According to harmonic transition-state theory on r2SCAN+rVV10//rev-vdW-DF2, the reaction cyclo[CCCH2CH2CCHCHCH2]* + O* → cyclo[CCCH2CHCCHCHCH2]* + OH* on Rh(211) (remark: the same calculation in rev-vdW-DF2 missed its lab check on barriers; the slab's lower magnetic state isn't used) has a base-10 logarithm of the per-site forward rate constant in s⁻¹ at 200 °C and unit coverages of 0.4, a base-10 logarithm of the per-site forward rate constant in s⁻¹ at 300 °C and unit coverages of 2.6, a base-10 logarithm of the per-site forward rate constant in s⁻¹ at 400 °C and unit coverages of 4.2 and a log10 of the reverse reaction rate per site in s⁻¹ at unit coverages and 300 °C of -0.7.

At the harmonic transition-state theory on optB88-vdW//rev-vdW-DF2 level, the decomposition of surface-bound CHCH2CH2C to surface-bound CCH2CH2C and hydrogen adatom on Ru(0001) (remark: the same calculation in rev-vdW-DF2 missed its lab check on barriers) shows a log10 of the forward rate constant in s⁻¹ at 200 °C of 12.4, a log10 of the forward rate constant in s⁻¹ at 300 °C of 12.6, a log10 of the forward rate constant in s⁻¹ at 400 °C of 12.7 and a log10 of the reverse reaction rate per site in s⁻¹ at unit coverages and 300 °C of 8.1.

According to harmonic transition-state theory on RPBE//rev-vdW-DF2, the surface reaction Ta(C2H5)Br4_ads + H_ads → TaBr4_ads + C2H6_ads on Al-terminated Al3Ta(110) (remark: a lower minimum lies just before the saddle) has a base-10 logarithm of the per-site forward rate constant in s⁻¹ at 200 °C and unit coverages of 8.7, a base-10 logarithm of the per-site forward rate constant in s⁻¹ at 300 °C and unit coverages of 9.5 and a base-10 logarithm of the per-site forward rate constant in s⁻¹ at 400 °C and unit coverages of 10.0.

At the harmonic transition-state theory on r2SCAN+rVV10//rev-vdW-DF2 level, Mo(CH3NCH2)* → Mo* + CH3NCH2* on the Mo(321) surface (remark: the same calculation in rev-vdW-DF2 missed its lab check on barriers; an earlier saddle may be higher) shows a log10 of the forward rate constant in s⁻¹ at 200 °C of 9.3, a log10 of the forward rate constant in s⁻¹ at 300 °C of 9.9, a log10 of the forward rate constant in s⁻¹ at 400 °C of 10.4 and a log10 of the reverse reaction rate per site in s⁻¹ at unit coverages and 300 °C of 10.2.

At the harmonic transition-state theory on RPBE//rev-vdW-DF2 level, splitting of CHCHCHCHC* into CHCHCHC* + CH* on the mixed nitrogen/titanium-terminated TiN(100) surface shows a log10 of the forward rate constant in s⁻¹ at 200 °C of -1.2, a log10 of the forward rate constant in s⁻¹ at 300 °C of 1.2, a log10 of the forward rate constant in s⁻¹ at 400 °C of 2.9 and a log10 of the reverse reaction rate per site in s⁻¹ at unit coverages and 300 °C of 9.6.

At the harmonic transition-state theory on RPBE//rev-vdW-DF2 level, SiHI2(ads) → SiHI(ads) + I(ads) on hexagonal MoSi2(10-11) (Si termination) (remark: the surface itself rearranges; an adsorbate has partly split) shows a log10 of the forward rate constant in s⁻¹ at 200 °C of 12.1, a log10 of the forward rate constant in s⁻¹ at 300 °C of 12.2 and a log10 of the forward rate constant in s⁻¹ at 400 °C of 12.3.

At the harmonic transition-state theory on rev-vdW-DF2 level, the reaction CHCHCHCHCO* → CCHCHCHCO* + H* on Co(0001) (remark: this method missed its lab check on barriers) shows a log10 of the forward rate constant in s⁻¹ at 200 °C of 10.1, a log10 of the forward rate constant in s⁻¹ at 300 °C of 10.7, a log10 of the forward rate constant in s⁻¹ at 400 °C of 11.1 and a log10 of the reverse reaction rate per site in s⁻¹ at unit coverages and 300 °C of 9.0.

According to harmonic transition-state theory on r2SCAN+rVV10//rev-vdW-DF2, the conversion of Ta((CH3)3CN) to Ta plus (CH3)3CN (all adsorbed) on a TaSi2(10-12) slab terminated by Si atoms (remark: the same calculation in rev-vdW-DF2 missed its lab check on barriers) has a log10 of the forward rate constant in s⁻¹ at 200 °C of -0.4, a log10 of the forward rate constant in s⁻¹ at 300 °C of 1.9, a log10 of the forward rate constant in s⁻¹ at 400 °C of 3.6 and a log10 of the reverse reaction rate per site in s⁻¹ at unit coverages and 300 °C of 9.6.

At the harmonic transition-state theory on optB88-vdW//rev-vdW-DF2 level, the surface reaction SiH3CH2CHCH2* → SiH2CH2CHCH2* + H* on the Si-terminated IrSi(011) surface (axes b < a < c) (remark: the same calculation in rev-vdW-DF2 missed its lab check on barriers; a pose with a barely broken bond is lower; it probably has a faster way to split) shows a log10 of the forward rate constant in s⁻¹ at 200 °C of 7.7, a log10 of the forward rate constant in s⁻¹ at 300 °C of 8.4 and a log10 of the forward rate constant in s⁻¹ at 400 °C of 8.9.

At the harmonic transition-state theory on r2SCAN+rVV10//rev-vdW-DF2 level, the cleavage of adsorbed SiH2OC(CF3)(CHC(CF3)(O)) into surface-bound hexafluoroacetylacetonate and SiH2 on the (111) face of iridium (hfac: hexafluoroacetylacetonate) (remark: the same calculation in rev-vdW-DF2 missed its lab check on barriers; a pose with a barely broken bond is lower; further bonds break past the saddle) shows a log10 of the forward rate constant in s⁻¹ at 200 °C of 5.6, a log10 of the forward rate constant in s⁻¹ at 300 °C of 6.9 and a log10 of the forward rate constant in s⁻¹ at 400 °C of 7.9.

At the harmonic transition-state theory on rev-vdW-DF2 level, the reaction Ti(N(CH3)2)* → Ti(CH3NCH2)* + H* on Si-terminated TiSi(210) (axes b < c < a) (remark: this method missed its lab check on barriers; the barrier may be too low, as DFT didn't follow the whole path) shows a log10 of the forward rate constant in s⁻¹ at 200 °C of 5.8, a log10 of the forward rate constant in s⁻¹ at 300 °C of 6.9, a log10 of the forward rate constant in s⁻¹ at 400 °C of 7.6 and a log10 of the reverse reaction rate per site in s⁻¹ at unit coverages and 300 °C of 8.4.

According to harmonic transition-state theory on optB88-vdW//rev-vdW-DF2, *C2H5 → *CH3CH + *H on the Si/Ti-terminated Ti5Si3(0001) facet (remark: the same calculation in rev-vdW-DF2 missed its lab check on barriers; the program warned about an electronic state; its magnetic state may differ from rev-vdW-DF2's; the barrier may be too low, as DFT didn't follow the whole path) has a log10 of the forward rate constant in s⁻¹ at 200 °C of 4.1, a log10 of the forward rate constant in s⁻¹ at 300 °C of 5.7, a log10 of the forward rate constant in s⁻¹ at 400 °C of 6.9 and a log10 of the reverse reaction rate per site in s⁻¹ at unit coverages and 300 °C of -1.6.

According to harmonic transition-state theory on optB88-vdW//rev-vdW-DF2, splitting of CH2CH* into CH2* + CH* on the mixed aluminum/cobalt-terminated CoAl(110) surface (remark: the same calculation in rev-vdW-DF2 missed its lab check on barriers) has a log10 of the forward rate constant in s⁻¹ at 200 °C of 0.7, a log10 of the forward rate constant in s⁻¹ at 300 °C of 2.9, a log10 of the forward rate constant in s⁻¹ at 400 °C of 4.5 and a log10 of the reverse reaction rate per site in s⁻¹ at unit coverages and 300 °C of 3.4.

At the harmonic transition-state theory on optB88-vdW//rev-vdW-DF2 level, the reaction SiBrI2* → SiBrI* + I* on Si-terminated Mo3Si(110) (remark: the same calculation in rev-vdW-DF2 missed its lab check on barriers) shows a log10 of the forward rate constant in s⁻¹ at 200 °C of 10.7, a log10 of the forward rate constant in s⁻¹ at 300 °C of 11.1, a log10 of the forward rate constant in s⁻¹ at 400 °C of 11.3 and a log10 of the reverse reaction rate per site in s⁻¹ at unit coverages and 300 °C of 11.6.

According to harmonic transition-state theory on r2SCAN+rVV10//rev-vdW-DF2, the reaction W((CH3)3CN)2(CH3NCH2)(N(CH3)2)* → W((CH3)3CN)2(N(CH3)2)* + CH3NCH2* on W(110) (remark: the same calculation in rev-vdW-DF2 missed its lab check on barriers; the barrier may be too low, as DFT didn't follow the whole path; an earlier saddle may be higher) has a log10 of the forward rate constant in s⁻¹ at 200 °C of 9.5, a log10 of the forward rate constant in s⁻¹ at 300 °C of 10.2, a log10 of the forward rate constant in s⁻¹ at 400 °C of 10.7 and a log10 of the reverse reaction rate per site in s⁻¹ at unit coverages and 300 °C of 0.9.

At the harmonic transition-state theory on RPBE//rev-vdW-DF2 level, the surface reaction NH3_ads + Br_ads → NH2_ads + HBr_ads on Si-terminated NbSi2(10-12) shows a base-10 logarithm of the per-site forward rate constant in s⁻¹ at 200 °C and unit coverages of -0.4, a base-10 logarithm of the per-site forward rate constant in s⁻¹ at 300 °C and unit coverages of 1.9, a base-10 logarithm of the per-site forward rate constant in s⁻¹ at 400 °C and unit coverages of 3.5 and a log10 of the reverse reaction rate per site in s⁻¹ at unit coverages and 300 °C of 7.6.

At the harmonic transition-state theory on r2SCAN+rVV10//rev-vdW-DF2 level, Al(CH3CH(CH2)CH3)2* + Ti(CH3)Cl3* → Al(CH3CH(CH2)CH3)2Cl* + Ti(CH3)Cl2* on the Al-terminated γ-TiAl(110) surface (remark: the same calculation in rev-vdW-DF2 missed its lab check on barriers; only an estimate, as no saddle converged; the slab's lower magnetic state isn't used) shows a base-10 logarithm of the per-site forward rate constant in s⁻¹ at 200 °C and unit coverages of 7.3, a base-10 logarithm of the per-site forward rate constant in s⁻¹ at 300 °C and unit coverages of 8.4 and a base-10 logarithm of the per-site forward rate constant in s⁻¹ at 400 °C and unit coverages of 9.1.

At the harmonic transition-state theory on r2SCAN+rVV10//rev-vdW-DF2 level, the reaction Ir(Cp)* + H* → Ir* + CpH* on Al/Ir-terminated IrAl(110) (remark: the same calculation in rev-vdW-DF2 missed its lab check on barriers; only an estimate, as no saddle converged) shows a base-10 logarithm of the per-site forward rate constant in s⁻¹ at 200 °C and unit coverages of -21.2, a base-10 logarithm of the per-site forward rate constant in s⁻¹ at 300 °C and unit coverages of -15.7, a base-10 logarithm of the per-site forward rate constant in s⁻¹ at 400 °C and unit coverages of -11.8 and a log10 of the reverse reaction rate per site in s⁻¹ at unit coverages and 300 °C of -4.6.

According to harmonic transition-state theory on RPBE//rev-vdW-DF2, the reaction W(cyclo[CCHCHCHCHCH])(C6H6)* → W(C6H6)* + cyclo[CCHCHCHCHCH]* on Si-terminated tetragonal WSi2(112) has a log10 of the forward rate constant in s⁻¹ at 200 °C of 12.1, a log10 of the forward rate constant in s⁻¹ at 300 °C of 12.3, a log10 of the forward rate constant in s⁻¹ at 400 °C of 12.4 and a log10 of the reverse reaction rate per site in s⁻¹ at unit coverages and 300 °C of -4.9.

According to harmonic transition-state theory on rev-vdW-DF2, the surface reaction Mo(NH3)(CO)5(ads) → Mo(NH3)(CO)4(ads) + CO(ads) on Mo/N-terminated β-Mo2N(001) (remark: this method missed its lab check on barriers; an earlier saddle may be higher; the saddle is mainly another motion than the bond's breaking) has a log10 of the forward rate constant in s⁻¹ at 200 °C of 7.9, a log10 of the forward rate constant in s⁻¹ at 300 °C of 8.8, a log10 of the forward rate constant in s⁻¹ at 400 °C of 9.4 and a log10 of the reverse reaction rate per site in s⁻¹ at unit coverages and 300 °C of -1.7.

At the harmonic transition-state theory on optB88-vdW//rev-vdW-DF2 level, NH3* + Cl* -> NH2* + HCl* on Co/Si-terminated CoSi2 (110) (remark: the same calculation in rev-vdW-DF2 missed its lab check on barriers) shows a base-10 logarithm of the per-site forward rate constant in s⁻¹ at 200 °C and unit coverages of 0.9, a base-10 logarithm of the per-site forward rate constant in s⁻¹ at 300 °C and unit coverages of 2.9, a base-10 logarithm of the per-site forward rate constant in s⁻¹ at 400 °C and unit coverages of 4.3 and a log10 of the reverse reaction rate per site in s⁻¹ at unit coverages and 300 °C of 8.7.

At the harmonic transition-state theory on optB88-vdW//rev-vdW-DF2 level, the reaction SiF2N(CH3)2* → N(CH3)2* + SiF2* on Si-terminated C49-TiSi2(021) (axes a < c < b) (remark: the same calculation in rev-vdW-DF2 missed its lab check on barriers) shows a log10 of the forward rate constant in s⁻¹ at 200 °C of 6.4, a log10 of the forward rate constant in s⁻¹ at 300 °C of 7.7, a log10 of the forward rate constant in s⁻¹ at 400 °C of 8.7 and a log10 of the reverse reaction rate per site in s⁻¹ at unit coverages and 300 °C of 5.9.

At the harmonic transition-state theory on RPBE//rev-vdW-DF2 level, the reaction Al(CH3CH(CH3)O)(N(CH3)2)2* → Al(N(CH3)2)2* + CH3CH(CH3)O* on Al-terminated Al3Ti(110) shows a log10 of the forward rate constant in s⁻¹ at 200 °C of 7.3, a log10 of the forward rate constant in s⁻¹ at 300 °C of 8.3, a log10 of the forward rate constant in s⁻¹ at 400 °C of 9.1, a log10 of the reverse reaction rate per site in s⁻¹ at unit coverages and 300 °C of 4.0 and a reactive sticking coefficient at 300 °C (log10) of -4.3.

According to harmonic transition-state theory on optB88-vdW//rev-vdW-DF2, the reaction NiCp(NO)* → Ni(cyclo[CCHCHCHCH])(NO)* + H* on Ni-terminated δ-Ni2Si(100) (axes b < a < c) (remark: the same calculation in rev-vdW-DF2 missed its lab check on barriers) has a log10 of the forward rate constant in s⁻¹ at 200 °C of 2.6, a log10 of the forward rate constant in s⁻¹ at 300 °C of 4.5, a log10 of the forward rate constant in s⁻¹ at 400 °C of 5.9, a log10 of the reverse reaction rate per site in s⁻¹ at unit coverages and 300 °C of 10.3 and a reactive sticking coefficient at 300 °C (log10) of 0.0.